First-principles data

Nb4W2Si3Ge (Amm2) | SOGGA | electronic density of states near the Fermi level (within about 0.4 eV): 0.608 states/eV per atom
LuNi2Ge2 (I4/mmm), on the lattice of UNi2Ge2 | r²SCAN | electronic density of states near the Fermi level (within about 0.4 eV): 0.635 states/eV per atom
downeyite (SeO₂) | HSE06+D3 | theoretical smallest valence-to-conduction band gap at the same k-point: 5.474 eV
Mg₃MnO₄ (magnesium manganese oxide) (Cmmm, orthorhombic), same cell size and shape as Mg₃CuO₄ | r²SCAN | net spin moment: 0.62 Bohr magnetons per atom
ZrRuSi (P-62m) | GGA-PBEsol | real refractive index (193 nm): 1.973 | imaginary part of the refractive index at 193 nm: 1.846
Mn₂CoZnC (manganese cobalt zinc carbide) (P4/mmm, tetragonal) | PET-OMat-S (machine-learned potential) | compression modulus: 143 GPa
AlGaPAs (P3m1, trigonal), under biaxial strain of +1.5% in the (0001) plane | MS2 | hole conductivity effective mass (directional harmonic mean): 0.221 mₑ | strain-induced change in total energy: 5.375 meV/atom | mean in-plane stress σ∥ (positive = tensile): 2.687 GPa
ScIn₂B₂N₅ (R3m, rhombohedral) | LAK | theoretical electronic band gap: 1.45 eV
AgAuSnO₂ (silver gold tin oxide) (C2/c, monoclinic), same cell size and shape as AgAuPbO₂ | PBE0 | theoretical electronic band gap: 2.51 eV
Ti6CoGa2 (P-62m) | DFT-LDA (remark: doubtful: it includes the strain energy of another functional's geometry) | formation energy per atom: -0.39 eV per atom
Hf3Sn (Pm-3n), on the lattice of Ta3Sn | SG4 | electronic density of states near the Fermi level (within about 0.2 eV): 1.055 states/eV per atom
SrNiRuGe₂ (strontium nickel ruthenium germanide) (I-4m2, tetragonal), under biaxial strain of -0.8% in the (100) plane | r²SCAN | unit-cell parameter c: 11.09 Å | ρ: 7.086 g/cc | mean nearest-neighbor separation: 2.564 Å | smallest first-neighbour distance of strontium: 3.248 Å | longest Sr–neighbour distance in the first coordination sphere: 3.456 Å | strain along the (100) plane normal: 0.517 %
Pb₅S₂SeTe₂ (I4mm, tetragonal), (110)-plane biaxial strain: +3%, cell clamped out of plane | r²SCANh | theoretical smallest valence-to-conduction band gap at the same k-point: 1.385 eV
A15 V3Ge (Pm-3n), +1.5% uniaxial strain along [110] | HSE | electronic density of states near the Fermi level (within about 0.2 eV): 0.911 states/eV per atom
PbCd₃S₂Te₂ (R3m, rhombohedral) | HSE | theoretical electronic band gap: 1.09 eV
NiLu₂S₄ (nickel lutetium sulfide) (Fd-3m, cubic) | r²SCAN (remark: not the ground state) | formation energy per atom: -1.68 eV per atom
CaZrO₃ (calcium zirconium oxide) (R-3c, rhombohedral) | GGA-PBEsol | formation energy per atom: -3.39 eV per atom; vs experiment: CaZrO3 (perovskite, Pnma): formation enthalpy = -1766.9 kJ/mol (298.15 K)
Fe3Pt4In (Pmmm) | DFT-LDA | net spin moment: 1.16 Bohr magnetons per atom
C₁₆H₁₁ClO (P1, triclinic) | PBEsol0 | theoretical electronic band gap: 3.84 eV
Au2ZnSiSe2Te2 (C2) | GGA-PBEsol | compression modulus: 40 GPa
B₂CS (I-42d, tetragonal) | DD-RSH-CAM | theoretical smallest valence-to-conduction band gap at the same k-point: 2.337 eV
intermetallic Ni₂Fe (P2/m, monoclinic) | GGA-PBEsol | volume per atom: 10.7 Å3/atom
HfZr2S2Te4 (Cm) | rev-vdW-DF2 | volume per atom: 27.8 Å3/atom
Cd₄SiGe₃N₈ (P-4, tetragonal) | GGA-PBEsol | volume per atom: 12.7 Å3/atom
ZrHfCrC (zirconium hafnium chromium carbide) (P-6m2, hexagonal), same cell size and shape as ZrWCrC | GGA-PBEsol | mean nearest-neighbor separation: 2.238 Å | average Hf-site bond length (12 nearest neighbors): 2.937 Å
Fe2CrMn (Fm-3m) | SOGGA11 | ΘD (elastic): 461.3 K
ordered Sn₀.₅Ge₀.₅Se (Pmn2₁, orthorhombic) | r²SCAN+rVV10 | average electron effective mass: 0.32 mₑ
Co₃PdSiGe₃ (Cm, monoclinic) | r²SCAN | formation energy per atom: -0.12 eV per atom
Sn4S5Te3 (P3m1) | HSE06+D3(BJ) | theoretical electronic band gap: 0.00 eV
CuMn₂Se₄ (copper manganese selenide) (Fd-3m, cubic), ↑↑ spin arrangement | WC (remark: doubtful) | volume per atom: 20.0 Å3/atom
ScSiSe3 (R-3) | HSE06+D3 | theoretical electronic band gap: 2.09 eV
Y5ScFe2O2 (Amm2), on the lattice of Y5ScGa2O2 | HSE | net spin moment: 0.37 Bohr magnetons per atom